Within DFT-PBEsol, Ti6Al3C2N (Cm) (-1.2% biaxial strain in the (010) plane) is found to have a lowest zone-center optical phonon frequency (negative if imaginary) of 176.1 cm⁻¹.